Mo self-diffusion along the coincidence interface of Mo(110) with Si-terminated 3C-SiC(111), 6:5 supercell match, relative rotation 19.5°, with the strain (2.3% and 0.2%) applied to SiC; DFT (PBEsol) (remark: the same calculation in r2SCAN missed its lab check; an idealized interface); V_Mo migration barrier along [-111] 1.61 eV; V_Mo migration barrier along [1-12] 2.06 eV; energy barrier for migration of molybdenum self-interstitials parallel to [-111] 0.40 eV; energy barrier for migration of molybdenum self-interstitials parallel to [1-12] 0.51 eV
Mo self-diffusion along the Σ19 (116)[1-10] symmetric tilt grain boundary in bcc Mo; r2SCAN meta-GGA (remark: this method missed its lab check); V_Mo migration barrier along [1-10] 0.58 eV; V_Mo migration barrier along [33-1] 2.11 eV; energy barrier for migration of molybdenum self-interstitials parallel to [1-10] 0.74 eV
Mo self-diffusion along the coincidence interface of Mo(001) with TiN(001), matched at 8:9 surface cells, rotated by 45°, TiN strained by -0.7% and -0.7%; r2SCAN meta-GGA (remark: this method missed its lab check; an idealized interface); V_Mo migration barrier along [010] 1.70 eV; V_Mo migration barrier along [-100] 1.70 eV; energy barrier for migration of molybdenum self-interstitials parallel to [010] 0.71 eV; energy barrier for migration of molybdenum self-interstitials parallel to [-100] 0.71 eV
Mo self-diffusion along the coincidence interface of Mo(110) with Ti(0001), matched at 15:14 surface cells, rotated by 0.4°, Ti strained by 1.4% and -0.6%; RPBE (remark: the same calculation in r2SCAN missed its lab check; an idealized interface; metastable, as the host can rebuild around the defect); V_Mo migration barrier along [-111] 1.20 eV; V_Mo migration barrier along [1-12] 0.94 eV